DFT results

* TlCr2Te4 in R-3m, No. 166: r²SCAN+rVV10 magnetic moment 0.0 μB/atom
* K4Ni3O6 in P1, No. 1: r²SCAN+U magnetic moment 0.0 μB/atom